## O-deficient site (V_O) with added F close to the a-La2O3/a-SiO2 interface, 1.8 Å into the a-La2O3 from interface 1
HISS results
remark: one site in one model; the defect moves or rebonds away from this site; a lower structure may be missing; includes a wider rearrangement of the stack; not checked against measurements
binding energy (positive if bound) relative to a free F atom (charge +2 before and after): 3.66 eV
binding energy (positive if bound) relative to a free F atom (Fermi level at mid-gap of amorphous La2O3): 5.10 eV

## HfO2 (space group Pca21), C on O's site next to C on O's site, charge +4, at a 4-fold site of O, C1 symmetry, atom: the other of the defect's two C, with 1 C, 4 Hf and 4 O as neighbours
DFT-r2SCAN results
single-atom (Einstein) wavenumber (stiffest axis, with all other atoms held): 1131 cm-1
single-atom (Einstein) wavenumber (middle axis, with all other atoms held): 716 cm-1
single-atom (Einstein) wavenumber (softest axis, with all other atoms held): 429 cm-1

## diamond (C), substitutional Be (BeC), charge 0, spin 1, about Cs symmetry, nucleus: C with 4 C at 1.53 to 1.55 Å, 2.41 Å from the atom with the most spin, mean of 6 alike
PBEsol on HSE06 geometries results
isotropic ¹³C hyperfine coupling a: 7.04 MHz
axial ¹³C hyperfine coupling b (A∥ = a + 2b): 2.37 MHz
net spin on the atom (in its Voronoi cell): 0.034 electrons

## amorphous In-Ga-Zn oxide (In:Ga:Zn = 10:1:1), O atom (neighbours In at 2.07 Å (which has 5 O), In at 2.08 Å (5 O), In at 2.17 Å (6 O); 2.62 Å from the defect) at an O vacancy (charge 0; the missing O was bonded to 3 In and 1 Zn; nearest metals In at 2.1 Å, In at 2.1 Å, Zn at 2.6 Å, In at 2.9 Å and Zn at 3.7 Å)
DFT-r2SCAN results
remark: such values missed their lab check; a learned potential made the glass; the sign means little, as η is near 1
quadrupole coupling C_Q of ¹⁷O: -3.94 MHz
field-gradient asymmetry η: 0.89